First-principles data

| Crystal | System | Method | Remark | Log10 of the forward rate constant in s⁻¹ (200 °C) | Log10 of the forward rate constant in s⁻¹ (300 °C) | Log10 of the forward rate constant in s⁻¹ (400 °C) | Log10 of the backward rate constant in s⁻¹ (300 °C, per site at unit coverages) | Log10 of the reaction probability per collision from the gas (300 °C, if the layer doesn't block it) |
|---|---|---|---|---|---|---|---|---|
| the reaction CH4* → CH3* + H* on Rh(111) precovered with 4.0 CH per nm² | 1.01 nm² cell | harmonic transition-state theory on optB88-vdW//rev-vdW-DF2 | the same calculation in rev-vdW-DF2 missed its lab check on clean surfaces' barriers | 4.4 | 5.5 | 6.2 | 8.4 | -5.2 |